Calculated properties

[LDA] ZrRuSi (P-62m), +3% uniaxial strain along [11-20]: electronic density of states near the Fermi level (within about 0.2 eV) = 0.508 states/eV per atom
[HSE06] F₆GeLiRb (P312, no. 149), biaxial ε_∥ = +3%, (112̄0) plane: optical absorption threshold at 10 per micron = 9.418 eV, reflectivity R(λ = 589 nm) = 1.984 %, real part of the complex refractive index at 589 nm = 1.328, extinction coefficient at 589 nm = 0.000, real part of the complex refractive index at 193 nm = 1.381, extinction coefficient at 193 nm = 0.000
[HSE06] ordered LiIn₀.₅Ga₀.₅S₀.₅Se₁.₅ (P1, no. 1): formation energy from the elements = -1.0 eV per atom
[PBEsol] AgAl₂Co₄Ni (Cmmm, no. 65): mean atomic volume = 12 Å³/atom